Calculated properties

PBEsol on HSE06 geometries predicts that V_Ga–Fe_Ga in wurtzite GaN (P63mc, hexagonal) (charge -2, spin 3, about C1 symmetry, nucleus: Ga with 4 N at 1.92 to 1.96 Å, 5.54 Å from the atom with the most spin) (remark: not a gapped ground state in this method; the isotropic part lacks core polarization) has a ⁶⁹Ga isotropic hyperfine coupling of -13.0 MHz and a dipolar hyperfine coupling T(⁶⁹Ga) (A∥ = A_iso + 2T) of -0.20 MHz.
PBEsol (partly with r2SCAN force constants) + T-matrix and Boltzmann transport gives the point defect Pt_Al in corundum (Al2O3) (q = +1, n_def = 1 × 10²⁰ cm⁻³, no scattering by free carriers) (remark: the same calculation in r2SCAN missed its lab check on dopants that give free carriers) an average phonon-defect scattering rate at 2 THz due to the mass difference only of 6.1 ns⁻¹, an average phonon-defect scattering rate at 3 THz due to the mass difference only of 130 ns⁻¹, an average phonon-defect scattering rate at 4 THz due to the mass difference only of 470 ns⁻¹, an average phonon-defect scattering rate at 6 THz due to the mass difference only of 73 ns⁻¹, an average phonon-defect scattering rate at 8 THz due to the mass difference only of 66 ns⁻¹ and an average phonon-defect scattering rate at 12 THz due to the mass difference only of 39 ns⁻¹.
r2SCAN+rVV10 gives the reaction Ge (second layer) + Si (top layer) → Ge (top layer) + Si (second layer) (direct exchange between the top two layers; the two bonded atoms swap places directly, with no adatom or vacancy to help) on Si(001)-(2×1):H at an in-plane strain of +1.5% (in-plane supercell area 2.44 nm²) (remark: a bare dimer is flat rather than buckled in some state; on this stretched face a flat dimer may be lower) a zero-point correction to the activation barrier of -0.09 eV and a change in the calculated reaction energy on including ZPE of -0.01 eV.
CCSD(T)//ωB97X-D3(BJ) gives the gas-phase dissociative electron attachment e⁻ + InMe2(NHMe) → InMe(NHMe)⁻ + CH3 (remark: not checked against measurements) a 0 K thermochemical threshold energy of 1.15 eV.
HSE06 on r2SCAN geometries predicts that an O atom (neighbours Ga at 1.82 Å (which has 4 O), Ga at 1.87 Å (4 O), Zn at 2.05 Å (4 O); 3.23 Å from the defect) at an O vacancy holding one H (charge +1; as H on metal; the missing O was bonded to 1 In and 2 Ga; nearest metals Ga at 1.8 Å, In at 2.3 Å, Ga at 2.7 Å, In at 3.6 Å and In at 3.6 Å) in amorphous 4:1:1 indium-gallium-zinc oxide (remark: such values missed their lab check; a learned potential made the glass) has an oxygen-17 quadrupolar coupling C_Q of 5.44 MHz and a quadrupole asymmetry parameter η of 0.46.
DD-r2SCAN gives interstitial Ge in diamond cubic Si (Fd-3m) (net spin 1 μB at charge +1 and 0 μB at charge 0, in a metastable form at charge 0) (remark: one charge is never the lowest (negative U)) a (+/0) CTL above the VBM of 0.78 eV and a donor ionization energy (+/0) of 0.37 eV.
LAK on r2SCAN geometries predicts that an O atom (bonded to 1 In and 2 Ga; 2.52 Å from the defect) at an O vacancy holding two H (charge 0; as two H on metals; the missing O was bonded to 2 In and 2 Ga; nearest metals Ga at 1.7 Å, Ga at 2.2 Å, In at 2.4 Å, In at 2.4 Å and Zn at 3.6 Å) in amorphous 4:2:3 indium-gallium-zinc oxide (remark: such values missed their lab check; a learned potential made the glass; the sign means little, as η is near 1) has an oxygen-17 quadrupolar coupling C_Q of 4.05 MHz.
ωB97M-V/C-PCM//B3LYP-D4 with no outer waters gives the aqueous equilibrium [Ru(C2O4)(H2O)4]⁺ + C2O4²⁻ ⇌ [Ru(C2O4)2(H2O)2]⁻ + 2 H2O (ligand, in any protonation state: oxalate) (remark: the same calculation in ωB97M-V/SMD missed its lab check) a log10 K_assoc at T = 25 °C of 29.7.